HSE06 predicts that a neutral niobium-site vacancy (VNb) (site 3 of 5) in Nb12InSb3 (Pmmm, No. 47) (32-atom cell, from the pure elements) (remark: doubtful: it includes the strain energy of another functional's geometry) has a formation enthalpy of 2.42 eV.

HSE06 gives a neutral Rh-on-Si antisite (9-fold site) in HfRh6Si4 (P-6m2) (33-atom cell, from the pure elements) (remark: doubtful: it includes the strain energy of another functional's geometry) a formation enthalpy of 6.17 eV.

r2SCAN gives a neutral platinum-site vacancy (v_Pt) in VPtS4 (C2/m, No. 12) (36-atom cell, from the pure elements) (remark: doubtful: it includes the strain energy of another functional's geometry) a formation enthalpy of 3.53 eV.

r2SCAN+SOC predicts that a neutral indium-on-gallium antisite defect (InGa) in ordered ScIn0.8Ga0.2 (P4/mmm, No. 123) (40-atom cell, from the pure elements) (remark: doubtful: it includes the strain energy of another functional's geometry) has a formation enthalpy of 0.36 eV.